Formula  Space group  Case  Method  Remark  Enthalpy of formation [eV atom⁻¹]  measured
Al3S4  No. 12  -  rVV10  -  -1.01  -
MnBGe  P21/m  -  optPBE-vdW  doubtful: it includes the strain energy of another functional's geometry  -0.04  -
CaCuAs  No. 109  -  DFT (PBEsol)  -  -0.77  -
SnSiC4As8  No. 215  -  PET-OMat-S (machine-learned potential)  -  1.57  -
In2GaBSb4  No. 121  -  hybrid DFT (HSE06)  -  0.02  -
KLuTe2  No. 194  -  r2SCAN+SOC  -  -1.57  -
Hg2Pb4SeTe5  No. 156  -  PET-OMAD-S+D3(BJ) (machine-learned potential)  -  -0.04  -
CaMgZn2Al2  P-3m1  -  AM05  doubtful: it includes the strain energy of another functional's geometry  -0.16  -
V2SnPt2Te10  No. 8  -  rVV10  -  -0.24  -
Ca2Sn  Pnma  -  DFT (LDA)  doubtful: it relaxed to a cell whose proportions differ from the given one's by over 8%  -0.72  -
Cs2RbFeF6  No. 87  -  DFT (r2SCAN)  doubtful: it includes the strain energy of another functional's geometry  -2.94  -
manganese diphosphide  No. 191  -  DFT (PBEsol)  not the ground state  0.38  -
Ga5AlN2As4  No. 8  -  DFT (PBEsol)  -  -0.23  -
Hf4C3Se  No. 65  -  vdW-DF-C09  doubtful: it includes the strain energy of another functional's geometry  -0.97  -
LaCu5  No. 216  -  SevenNet-0 (machine-learned potential)  -  -0.11  LaCu5 (P6/mmm): formation enthalpy -75.7 kJ/mol (298 K)
InGaTe2  No. 108  -  DFT (LDA)  doubtful: it includes the strain energy of another functional's geometry  -0.26  -
Ba2Sc2S5  No. 46  -  BLYP  doubtful: it includes the strain energy of another functional's geometry  -2.26  -
V3Rh2Pt  No. 123  -  MACE-MPA-0 (machine-learned potential)  -  -0.43  -
Mn2Zn5Ga  No. 55  -  PET-OMat-S (machine-learned potential)  -  -0.07  -
Pt4Se  P-421c  -  DFT (PBEsol)  -  0.14  -
LiAg2BiCl6  No. 146  -  PET-MAD-S 1.6 (machine-learned potential)  -  -1.13  -
CuMoF6  No. 148  -  DFT (r2SCAN)  -  -2.38  -
niobium(IV) sulfide  No. 194  relaxed from P63/mmc  optPBE-vdW  -  -1.20  NbS2 (phase not stated): formation enthalpy -356 kJ/mol (298.15 K)
Pd2Se3  Cmcm  -  vdW-DF-cx  doubtful: it includes the strain energy of another functional's geometry  -0.21  -
CoAg3Ti3Al  No. 21  -  OFR2  doubtful: it includes the strain energy of another functional's geometry  0.02  -
Y3PBi2  No. 164  -  MS0  doubtful: it includes the strain energy of another functional's geometry  -1.24  -
Rh8Au  I4/mmm  -  DFT (PBEsol)  -  0.08  -
ZrWGe  I4/mmm  -  DFT (r2SCAN)  -  -0.52  -
CsTlHg2Sb2  No. 164  -  DFT (PBEsol)  -  -0.18  -
Sc3Ni  No. 63  -  rMS-RPBEl  doubtful: it includes the strain energy of another functional's geometry  -0.24  -
TiRuNi3In3  No. 38  -  OFR2  doubtful: it includes the strain energy of another functional's geometry  -0.21  -
MnPt2  No. 62  -  DFT (PBEsol)  -  -0.34  -